{"formula": "stannite-type Cu2CdSnTe4", "case": "uniaxially strained by +1.6% along [001]", "xc": "r²SCAN+rVV10", "calculated band gap Eg [eV]": 0.15}
{"formula": "HfTaNbMo3", "sg": "Cmm2, no. 35", "xc": "HSE06", "atomic volume [A^3/atom]": 17.1}
{"formula": "Ti3Mo3IrAl", "sg": "R3, no. 146", "xc": "r²SCAN+D3(BJ)", "atomic volume [A^3/atom]": 15.2}
{"formula": "magnesium silicon nitride", "sg": "I-42d, no. 122", "case": "15 GPa", "xc": "PBEsol", "atomic volume [A^3/atom]": 9.8}
{"formula": "ordered GaAs0.25Sb0.75", "sg": "Pmm2, no. 25", "case": "in the unit cell of In4AsSb3", "xc": "r²SCAN", "lowest zone-center optical phonon frequency (negative if imaginary) [1/cm]": 58.52}
{"formula": "TiCu2Zn", "sg": "F-43m, no. 216", "xc": "WC", "electronic DOS in a window of about ±0.2 eV centered on the Fermi energy [states/eV per atom]": 0.426, "mean Fermi velocity ⟨vF⟩ [10⁵ m/s]": 3.863}
{"formula": "nickel carbodiimide", "sg": "Cmcm, no. 63", "xc": "r²SCAN-L", "net spin moment [μB/atom]": 0.00}
{"formula": "Ba2ScAuO4", "sg": "P4/mmm, no. 123", "case": "in the unit cell of Ba2ScAgO4", "xc": "r²SCAN+D3(BJ)-ATM", "static relative permittivity": 18.9}